We ran DFT-r2SCAN on tetragonal Hf₃TaRu₄ in P4/mmm and found that its density is 14.07 g/cm³, its energy above competing phases is 22 meV/atom, its cohesive energy is 7.26 eV/atom and its states at Fermi level is 0.45 per eV per atom.
We ran DFT-r2SCAN on orthorhombic NbPtGe in Pnma and found that its shear modulus is 57 GPa and its Young's modulus is 157 GPa.
We ran DFT-r2SCAN on monoclinic AgW₂₃N₄₈ in C2 and found that its volume is 21.0 Å³/atom.
When orthorhombic LaAsTe in Pnma is calculated with r2SCAN+rVV10, the elongation of the equilibrium shape is 1.09, the flatness of the equilibrium shape is 1.07, the share of the equilibrium shape on its main form of face is 24 %, the mean surface energy of the equilibrium shape is 0.85 J/m², the formation energy of a 5 nm particle is -1.334 eV per atom and the sphericity of the equilibrium shape is 0.959.
When the (110) surface of PrCuGe2 in Cmcm is calculated with DFT-r2SCAN, the work function is 3.04 eV.
When the (103) face of monoclinic Co₂AuTe₄ in C2/m (no spin) is calculated with r2SCAN+rVV10, the surface energy is 0.48 J/m2.
We ran DFT-r2SCAN on orthorhombic AgMg₂InS₄ in Pmn2₁ and found that its formation energy is -1.11 eV/atom.
When the (103) face of ordered inverse spinel zinc orthotitanate is calculated with r2SCAN+rVV10, the surface energy is 1.47 J/m2.
When the (211) face of cubic Ba₃Nb₄O₁₂ in Im3̄m is calculated with r2SCAN+rVV10, the surface energy is 1.41 J/m2.
We ran DFT-r2SCAN on orthorhombic Sc₁₁Rh₄Al₉ in Cmmm and found that its formation energy is -0.71 eV/atom.
We ran DD-r2SCANH with spin-orbit coupling on beta-strontium orthosilicate and found that its calculated band gap is 8.18 eV.
We ran r2SCAN+U on KBaFeO3 in Cmce and found that its largest atomic moment is 3.65 μB, its magnetisation is 0.00 T and its lead of parallel spins over the best other order is -157 meV per magnetic atom.
We ran the study of a defect (r2SCAN, against HSE06's band edges) on Sb on Te's site in Be4Te3Se in P-4m2 and found that its defect's formation energy in mid-gap, under the growth that favours it is 0.58 eV.
When the Ge_Se defect in rhombohedral ordered MgTe₀.₅Se₀.₅ in R3m is calculated with the study of a defect (r2SCAN+rVV10, along one configuration coordinate), the width of the defect's emission band at half its height, at 300 K is 0.58 eV and the defect's Huang-Rhys factor is 70.6.
We ran PET-MAD, on structures that it relaxed and DFT didn't on the (110) face of monoclinic VSiO₃ in C2/c (remark: on (110), with the saddle 0.18 eV below the gas) and found that its barrier to splitting gaseous N2 by a learned potential, which relaxed the structures is 0.00 eV.
When B2 MgRh is calculated with r2SCAN+rVV10, the formation energy is -0.44 eV/atom.